- TaMo (Pm-3m, No. 221): PBEsol+DMFT largest long-lived d-shell local moment in the paramagnetic state 0.036 μB, maximum instantaneous local moment of a d shell 1.726 μB, quasiparticle mass renormalization 1.059